TiTaO4 in No. 109 | r2SCAN+U | Curie Weiss temperature 10 K